DFT (r2SCAN) run on BeZnSn2As4 (I-4) finished: crystal density = 5.35 g cm⁻³, energy above the convex hull of competing phases = 5 meV/atom, E_coh = 3.14 eV per atom
DFT (r2SCAN) run on TaCu2AgS4 (P-42m) finished: crystal density = 4.93 g cm⁻³, energy above the convex hull of competing phases = -10 meV/atom, E_coh = 4.49 eV per atom